Computed values

gaseous NO2, name: nitrogen dioxide
functional: binary-encounter-Bethe (BEB) theory on G0W0 levels//ωB97X-D3(BJ)
remark: this method missed its lab check
peak electron-impact TICS: 4.36 Å²

Nb4N3 (I4/mmm), Li in solid solution, element-rich limits at μ_i = μ_i(pure element) or where a vacancy formation energy reaches zero, other compounds neglected
functional: PBEsol on r²SCAN geometries
remark: not checked against measurements
equilibrium interstitial diffusion activation energy Q in the Nb-rich limit, measured from its lowest-energy site: 4.77 eV
equilibrium interstitial diffusion activation energy Q in the N-rich limit, measured from its lowest-energy site: 6.81 eV

a-HfO2 carrying 6.7 OH nm⁻², 5.0 nm⁻² of which were then replaced by F, recoil ejection of HfF from the surface, HfF with its shared ligands kicked outward normal to the surface, its Hf bonded to 5 surface O atoms and its F atoms making 1 bonds to surface Hf, Hf 4.36 Å under the uppermost atom, 1.19 nm², 0 K
functional: r2SCAN
remark: not checked against measurements; a learned potential made the glass
rigid separation energy of neutral HfF from the surface (no atoms relaxed): 19.92 eV

second transition state in the aqueous cleavage of the Si-O bond of Si(OH)F2-OSi(OH)3 (a cluster model of SiO2) by HO2⁻ (keeping its O-O bond), 3 further explicit waters, etchant at 1 mol/L, associative path; at this point: Si-O forms
functional: ωB97M-V/SMD//B3LYP-D4
Si-O Wiberg bond order (bond to the leaving group): 0.57
IAO charge on the central Si atom: 1.90 e
intrinsic atomic orbital (IAO) charge of the departing oxygen: -1.02 e
Wiberg bond index of the forming Si–O bond: 0.21